First-principles data

When the aqueous reaction SiH3(NH2) + H2O → SiH2(OH)(NH2) + H2 (undissociated molecules at 1 mol/L in pure water, no explicit solvent) is calculated with LC-ωPBE-D3(BJ)/SMD//B3LYP-D4 (remark: checked against only a few measurements), the free-energy change ΔG from reactants to products at 25 °C is -77.6 kJ mol⁻¹. When Ni at the Σ9 (221)[1-10] symmetric tilt grain boundary in bcc Mo (substituting on the most compressed Mo site, one solute atom per 0.89 nm²) is calculated with r2SCAN meta-GGA (remark: this method missed its lab check), the E_seg relative to a substitutional site in bulk Mo (negative if bound) is -2.02 eV. When an O atom (of a hydroxyl; neighbours Ga at 1.89 Å (which has 4 O), Zn at 2.03 Å (4 O), Zn at 2.13 Å (5 O); H at 1.018 Å; 1.02 Å from the defect) at interstitial H (charge +1; as a hydroxyl; nearest metals Ga at 2.2 Å, Zn at 2.4 Å, Zn at 2.4 Å, Zn at 2.5 Å and In at 2.7 Å) in melt-quenched amorphous InGaZnO4 (quench rate 3 K/ps) is calculated with r²SCAN with a full core hole (remark: such values missed their lab check; a learned potential made the glass), the O K-edge XAS onset shift vs. the same atom in the defect-free structure is 1.66 eV and the shift in the center of gravity of the O K-edge absorption relative to the same atom without the defect is 0.93 eV. When a surface Ga atom (bonded to 3 As, and to N of the adsorbate; 0.4 Å below the adsorbate-free surface's top heavy atom) beside intact adsorbed N2H4 on bare GaAs(110) surface (adsorbed at an areal density of 0.74/nm²) is calculated with r²SCAN ΔSCF on r²SCAN+rVV10 geometries (remark: its lab check passed, but had no case like this; its calibration, in a metal, may not carry over), the Ga 2p3/2 binding energy (referenced to the vacuum level of the adsorbate-free surface, calibrated to one measured line) is 1121.86 eV.